HSE06 run on CsAgBr2 (Cmcm) finished: theoretical band gap = 3.33 eV